Simulation summary

Ca2Al2O5 (Fmmm), v(O) center, 8f (0.25, 0.25, 0.25), growth conditions giving the lowest defect formation energy
functional: r2SCAN with HSE06 band edges
remark: further charges may be stable
defect formation enthalpy with the Fermi energy at midgap: 0.09 eV

γ-LiBO2, C(O) center
functional: HSE
(+4/+2) thermodynamic transition level above the valence band edge: 1.41 eV
(+4/+2) thermodynamic transition level below the conduction band edge: 7.81 eV
(+2/+1) thermodynamic transition level above the valence band edge: 2.43 eV
(+2/+1) thermodynamic transition level below the conduction band edge: 6.78 eV
(−1/−2) thermodynamic transition level above the valence band edge: 6.22 eV
(−1/−2) thermodynamic transition level below the conduction band edge: 2.99 eV